Computed values

r2SCAN run on Pt₂ZrGa (Cmcm, #63) finished: DOS(E_F) = 0.26 per eV per atom
r2SCAN run on Pb₃Al₂F₁₂ (P2₁/c, #14) finished: electron m* at 4° relative to the a axis = 1.2 m_e, electron effective mass m_e* along the b direction = 1.5 m_e, electron effective mass at 4° from the normal to the ab plane = 1.7 m_e
r2SCAN run on TlGaSiF₆ (P3m1, #156) finished: E_above_hull = 61 meV per atom, cohesive energy = 4.40 eV/atom, density = 4.99 g/cm³, ΔE_f with SOC = -2.720 eV/atom
r2SCAN run on CmNi₂Pt₃ (P6/mmm, #191) finished: imaginary part of the interband dielectric function at 3 eV = 15, imaginary part of the interband dielectric function at 5 eV = 6.2